Computed values

Task: estimate the r²SCAN+U shifted to the HSE06 gap result for monoclinic CrMoO6Sr2 [P2_1/c].
Answer: refractive index at 589 nm (perpendicular to the ab plane) 1.57, refractive index at 589 nm (along a) 2.08 and refractive index at 589 nm (along b) 2.10